When a C atom (bonded to 3 H and In; C-In 2.20 Å) of intact adsorbed (3-dimethylaminopropyl)dimethylindium on non-crystalline InGaZnO4 carrying 6.9 OH per nm² of surface (surface coverage 0.86 nm⁻²) is calculated with HSE06 ΔSCF on r²SCAN+rVV10 geometries (remark: not checked against measurements; one small patch, and a learned potential made the glass; the surface is metastable, as it has a lower form; partly dissociated, with a bond stretched by over 18%; a bond of the surface opens), the core-level C 1s binding-energy shift (relative to C bonded to 3 H and In in gaseous InMe2(dmp)) is -0.37 eV.

When substitutional Mo on the Ti site in tetragonal STO (charge -1, spin 3/2, about C4h symmetry, nucleus: O with 1 Ti at 1.88 Å, 1 Mo at 2.02 Å and 4 Sr at 2.78 to 2.80 Å, 2.02 Å from the atom with the most spin, mean of 6 alike) is calculated with HSE06 (remark: some of the distortion may be the host's own), the PAW-sphere p spin population of the atom is -0.004 electrons.